Calculated properties

With r²SCAN+U, for one domain at 0 K, we obtain for orthorhombic FeGaO<sub>3</sub> an absolute value of the piezoelectric charge constant d<sub>33</sub> along the c axis of 3.9 pC/N.

Calculations on Hg(OH)F (space group P2<sub>1</sub>2<sub>1</sub>2<sub>1</sub>) with HSE06 yield a calculated smallest valence-to-conduction band separation at the same k-point of 3.06 eV and a calculated band gap in the presence of spin-orbit coupling of 2.62 eV.